{"compound": "CH2CCHC adsorbed on the ScSi (010) face terminated by scandium and silicon (c axis shortest, b axis longest)", "method": "rev-vdW-DF2", "nearest-neighbour C_ads–Si_surf distance [angstrom]": 2.00, "nearest-neighbour C_ads–Sc_surf distance [angstrom]": 2.15, "longest intra-adsorbate C-C bond length [angstrom]": 1.43, "largest C-H bond length inside the adsorbate [angstrom]": 1.11}
{"compound": "CH3CHCH2 adsorbed on the Si-terminated (10-11) surface of hexagonal MoSi2", "method": "rev-vdW-DF2", "nearest-neighbour C_ads–Si_surf distance [angstrom]": 1.91, "d(C–H) in the adsorbate [angstrom]": 1.10, "longest intra-adsorbate C-C bond length [angstrom]": 1.54}
{"compound": "surface-bound CCC on silicon-terminated CoSi2(111)", "method": "rev-vdW-DF2", "remark": "the surface itself rearranges", "nearest-neighbour C_ads–Si_surf distance [angstrom]": 1.88, "nearest-neighbour C_ads–Co_surf distance [angstrom]": 1.96, "longest intra-adsorbate C-C bond length [angstrom]": 1.50}
{"compound": "cyclo[CH2CH2CH2CH2CH] adsorbed on Si-terminated PtSi(011) (axes b < a < c)", "method": "rev-vdW-DF2", "nearest-neighbour C_ads–Si_surf distance [angstrom]": 1.91, "longest intra-adsorbate C-C bond length [angstrom]": 1.55}
{"compound": "Si-terminated NiSi2(111) slab with adsorbed cyclo[C(CHCH3)CCHCHCH]", "method": "rev-vdW-DF2", "nearest-neighbour C_ads–Si_surf distance [angstrom]": 1.95, "nearest-neighbour C_ads–Ni_surf distance [angstrom]": 2.16, "longest intra-adsorbate C-C bond length [angstrom]": 1.52}
{"compound": "C2H2 adsorbed on Ru/Si-terminated CsCl-type RuSi(110)", "method": "rev-vdW-DF2", "nearest-neighbour C_ads–Si_surf distance [angstrom]": 1.89, "nearest-neighbour C_ads–Ru_surf distance [angstrom]": 2.23, "d(C–H) in the adsorbate [angstrom]": 1.09, "adsorbate C–C bond length [angstrom]": 1.41}
{"compound": "CH adsorbed on Ni/Si-terminated NiSi(111) precovered with 13.0 Si per nm²", "system": "1.16 nm² cell", "method": "rev-vdW-DF2", "nearest-neighbour C_ads–Si_surf distance [angstrom]": 1.91, "d(C–H) in the adsorbate [angstrom]": 1.10}
{"compound": "C2H4 on (131)-oriented C54 TiSi2 with a mixed Si/Ti terminating layer (crystal axes chosen so that a < b < c)", "method": "rev-vdW-DF2", "nearest-neighbour C_ads–Si_surf distance [angstrom]": 1.94, "nearest-neighbour C_ads–Ti_surf distance [angstrom]": 2.57, "nearest-neighbour H_ads–Ti_surf distance [angstrom]": 2.09, "largest C-H bond length inside the adsorbate [angstrom]": 1.14, "adsorbate C–C bond length [angstrom]": 1.52}
{"compound": "surface-bound CH3C(CH3)NH on silicon-terminated TaSi2(10-12)", "method": "rev-vdW-DF2", "nearest-neighbour C_ads–Si_surf distance [angstrom]": 1.96, "nearest-neighbour N_ads–Si_surf distance [angstrom]": 1.89, "nearest-neighbour N_ads–Ta_surf distance [angstrom]": 2.28, "adsorbate C–C bond length [angstrom]": 1.53, "d(C–N) in the adsorbate [angstrom]": 1.50}
{"compound": "CH2CHC* on Co/Si-terminated CoSi(100) with Si* preadsorbed at 15.4 nm⁻²", "system": "1.17 nm² surface supercell", "method": "rev-vdW-DF2", "nearest-neighbour C_ads–Si_surf distance [angstrom]": 1.89, "longest intra-adsorbate C-C bond length [angstrom]": 1.48, "largest C-H bond length inside the adsorbate [angstrom]": 1.10}
{"compound": "Si-terminated Mo5Si3(110) slab with adsorbed cyclo[CH2CH2CHCHCH]", "method": "rev-vdW-DF2", "nearest-neighbour C_ads–Si_surf distance [angstrom]": 1.91, "nearest-neighbour C_ads–Mo_surf distance [angstrom]": 2.31, "longest intra-adsorbate C-C bond length [angstrom]": 1.55}
{"compound": "surface-bound C2H2 on silicon-terminated NbSi2(10-12)", "method": "rev-vdW-DF2", "nearest-neighbour C_ads–Si_surf distance [angstrom]": 1.87, "nearest-neighbour C_ads–Nb_surf distance [angstrom]": 2.37, "d(C–H) in the adsorbate [angstrom]": 1.10, "adsorbate C–C bond length [angstrom]": 1.42}
{"compound": "CHOH* on the Ni-terminated δ-Ni2Si(100) surface (axes b < a < c)", "method": "rev-vdW-DF2", "nearest-neighbour C_ads–Si_surf distance [angstrom]": 1.93, "nearest-neighbour C_ads–Ni_surf distance [angstrom]": 2.01, "d(C–H) in the adsorbate [angstrom]": 1.10, "d(C–O) in the adsorbate [angstrom]": 1.36, "d(O–H) in the adsorbate [angstrom]": 0.99}
{"compound": "CH2CO on the Si-terminated IrSi(011) surface (axes b < a < c)", "method": "rev-vdW-DF2", "nearest-neighbour C_ads–Si_surf distance [angstrom]": 2.04, "nearest-neighbour C_ads–Ir_surf distance [angstrom]": 2.01, "nearest-neighbour O_ads–Si_surf distance [angstrom]": 1.78, "d(C–H) in the adsorbate [angstrom]": 1.10, "adsorbate C–C bond length [angstrom]": 1.45, "d(C–O) in the adsorbate [angstrom]": 1.33}
{"compound": "atomic C adsorbed on Si-terminated HfSi(210) (axes b < c < a)", "method": "rev-vdW-DF2", "remark": "the surface itself rearranges", "nearest-neighbour C_ads–Si_surf distance [angstrom]": 1.83, "nearest-neighbour C_ads–Hf_surf distance [angstrom]": 2.08}